We ran DFT (r2SCAN) on cubic PbSi (#225) (remark: doubtful: it includes the strain energy of another functional's geometry) and found that its energy relative to the I-4m2 structure is -32.29 meV/atom.
We ran DFT (LDA) on hexagonal ordered Si$_{0.5}$Ge$_{0.5}$ (#194) (remark: doubtful: it includes the strain energy of another functional's geometry) and found that its energy relative to the I-4m2 structure is 270.7 meV/atom.
When zinc blende Si$_{0.5}$Sn$_{0.5}$ is calculated with PET-OMat-S (machine-learned potential), the energy relative to the I-4m2 structure is -234.9 meV/atom.